Simulation summary

When an isolated AlN(11-20) slab of 10 cation planes built from the P6_3mc wurtzite phase (HF coverage of 1 per 27 Å² on each side) is calculated with r2SCAN+rVV10 (remark: not checked against measurements), the tensile surface stress along the 4.97 Å in-plane lattice vector (compression negative) is -0.80 N/m, the surface stress perpendicular to the 4.97 Å cell edge (tensile positive) is -1.48 N/m and the surface shear stress magnitude along the 4.97 Å cell vector is 0.01 N/m.